formula  system  functional  remark  result
Cu_Al defect at the Σ9 (221)[1-10] symmetric tilt GB in CsCl-type NiAl  solute coverage 1.35 atoms/nm²  RPBE  not checked against measurements; a lower structure may exist  ΔE_seg, most stable site, referenced to the like site in bulk NiAl (negative for binding) -0.11 eV
GaN(0001):H  reaction GaCH3(g) + H* → GaH(CH3)* (insertion in a surface bond) at a surface Ga atom, θ(H) = 3/4, in-plane cell area 1.05 nm²  ωB97M-V//r2SCAN+rVV10  not checked against measurements  E_a from the adsorbed state 1.69 eV; E_TS − E(separated reactants) -0.50 eV